Computed values

Task: estimate the MACE-MPA-0 (machine-learned potential) result for V$_\text{O}^{0}$ in BeO [P4$_{2}$/mnm] (O-rich case, periodic cell with 32 atoms).
Answer: defect formation enthalpy ΔH$_{f}$ 8.7 eV

Task: estimate the PBEsol result for V$_\text{O}^{0}$ in rutile GeO$_{2}$ [P4$_{2}$/mnm] (O-rich case, periodic cell with 24 atoms).
Answer: defect formation enthalpy ΔH$_{f}$ 4.7 eV

Task: estimate the PET-OMat-S (machine-learned potential) result for a neutral Pt-on-Ga antisite in Zr6PtGa2 [P-62m] (27-atom cell, from the pure elements).
Answer: defect formation enthalpy ΔH$_{f}$ -0.4 eV

Task: estimate the r2SCAN+D4 result for As$_\text{Sb}^{0}$ (next to 2 Al and 2 B) in BAlSbAs [P1] (48-atom supercell, elemental reference states) (remark: doubtful: it includes the strain energy of another functional's geometry).
Answer: defect formation enthalpy ΔH$_{f}$ -0.7 eV

Q: What does PBEsol give for V$_\text{Pd}^{0}$ in CaPd$_{2}$P$_{2}$ [I4/mmm] (25-atom supercell, elemental reference states)?
A: The defect formation enthalpy ΔH$_{f}$ is 1.0 eV.

Task: estimate the PBEsol result for a neutral Al vacancy (6-fold site) in theta-Al2O3 [C2/m] (30-atom cell, O-rich).
Answer: defect formation enthalpy ΔH$_{f}$ 5.1 eV

Task: estimate the PET-OMat-S (machine-learned potential) result for V$_\text{Ag}^{0}$ in CsAgF$_{3}$ [I4/mcm] (30-atom supercell, elemental reference states).
Answer: defect formation enthalpy ΔH$_{f}$ 1.5 eV

Q: What does r2SCAN give for V$_\text{Mo}^{0}$ in MoAlB MAB phase (30-atom supercell, elemental reference states)?
A: The defect formation enthalpy ΔH$_{f}$ is 2.9 eV.